Task: estimate the DFT-PBEsol result for cubic intermetallic MoCo4Pt in F-43m, cubic.
Answer: elastic stiffness c44 130.4 GPa, largest atomic spin magnetic moment 0.768 Bohr magnetons, MAE per atom (> 0 for easy axis) 0.000 meV atom⁻¹, MAE density (easy axis if positive) 0.000 MJ/m³, μ_orb of the most magnetic element 0.034 Bohr magnetons and Poisson's ratio (Hill) 0.289

Q: What does DFT-HSE06 give for tetragonal barium molybdenum selenide (BaMoSe4) in I41/a, tetragonal?
A: The enthalpy of formation is -0.90 eV/atom.

Task: estimate the SevenNet-l3i5 (machine-learned potential) result for tetragonal intermetallic PtTi4Al5 in P4/m, tetragonal (uniaxial ε_[001] = +2.4%, ε⊥ = 0) (remark: doubtful: it relaxed to a cell whose proportions differ from the given one's by over 8%).
Answer: energy difference ΔE with respect to the unstrained lattice 4.783 meV atom⁻¹ and axial stress under uniaxial loading (tensile positive) 3.776 GPa

Task: estimate the optB88-vdW result for tetragonal potassium barium iridium oxide (K2BaIrO4) in I-4m2, tetragonal (+2% biaxial strain parallel to (001)).
Answer: largest atomic spin magnetic moment 1.520 Bohr magnetons

Q: What does BLYP give for orthorhombic Mn2B2Ge in Cmmm, orthorhombic?
A: The density of states within about 0.2 eV of the Fermi energy is 0.622 states/eV per atom, the spin polarization around the Fermi energy is 33.95 % and the largest atomic spin magnetic moment is 0.705 Bohr magnetons.

Q: What does vdW-DF give for hexagonal intermetallic CdAg3 in P63/mmc, hexagonal?
A: The density of states within about 0.2 eV of the Fermi energy is 0.248 states/eV per atom.

Q: What does DFT-r2SCAN give for Pb5HgSeTe5 in P3m1?
A: The computed band gap is 0.76 eV.

Q: What does rev-vdW-DF2 give for trigonal NbMo3Se7Te in P3m1, trigonal (+2% biaxial strain parallel to (0001))?
A: The volume is 22.0 Å3/atom.

Q: What does rVV10 give for trigonal FePb2C6P6 in P-3, trigonal?
A: The volume is 23.1 Å3/atom.

Q: What does BLYP give for Ca2YSbO6 in Fm-3m?
A: The computed lowest direct band-gap energy E_dir is 3.598 eV.

Q: What does DFT-HSE06 give for trigonal CdZn2SeTe2 in P3m1, trigonal (+0.75% strain applied along the [11-20] axis)?
A: The unit-cell edge length a is 4.330 angstrom, the c-axis lattice parameter is 10.70 angstrom, the mass per unit volume is 5.490 g/cc, the mean nearest-neighbour distance is 2.629 angstrom, the shortest center-to-vertex distance in the Se coordination polyhedron is 2.589 angstrom and the longest Se bond length in the first coordination shell is 2.649 angstrom.

Q: What does rVV10 give for monoclinic C10H2I2O2S2 in P21/c, monoclinic (under 3 GPa) (remark: doubtful: two programs disagree under rVV10)?
A: The electron effective mass is 2.36 m_e.